Calculated properties

Ru2HfB2 in I4/mmm was studied in r2SCAN-L, where its mean density of states in a window of roughly ±0.2 eV centred on EF equals 0.619 states/eV per atom.
Al3Ni2Ti in P4/mmm was studied in HSE, where its mean density of states in a window of roughly ±0.2 eV centred on EF equals 0.346 states/eV per atom.
Mo2Ru3 in I4/mmm was studied in WC, where its mean density of states in a window of roughly ±0.2 eV centred on EF equals 1.226 states/eV per atom.
Within vdW-DF3-opt2, Ag3Ir in Cmmm (fixed IrRh3 cell) is found to have a mean density of states in a window of roughly ±0.2 eV centred on EF of 0.584 states/eV per atom and a ⟨vF⟩ of 4.974 10⁵ m/s.
BaCuTe2 in I-4m2 was studied in SCAN+rVV10, where its mean density of states in a window of roughly ±0.2 eV centred on EF equals 0.540 states/eV per atom and its ⟨vF⟩ equals 3.790 10⁵ m/s.
In3AsSb2 in P-3m1 was studied in GGA-PBEsol, where its mean density of states in a window of roughly ±0.2 eV centred on EF equals 0.517 states/eV per atom, its G_VRH equals 21.20 GPa, its polycrystalline Young's modulus (Hill) equals 56.93 GPa, its C11 equals 87.37 GPa, its C12 equals 42.47 GPa and its C13 equals 50.27 GPa.
Zn3Ca2 in P-3m1 was studied in r²SCAN, where its mean density of states in a window of roughly ±0.2 eV centred on EF equals 0.595 states/eV per atom, its Drude plasma energy ħω_p averaged over directions equals 5.179 eV, its Drude ħω_p (ab-plane component) equals 5.633 eV, its ρ × λ (directional average) equals 13.86 10⁻¹⁶ Ω m², its in-plane ρ0 × λ (⊥ c) equals 12.46 10⁻¹⁶ Ω m² and its ρ × λ parallel to the c axis equals 17.89 10⁻¹⁶ Ω m².
Within GGA-PBEsol, Co3PtSi4 in R3 (on the lattice of Co3NiSi4) is found to have a mean density of states in a window of roughly ±0.2 eV centred on EF of 0.407 states/eV per atom.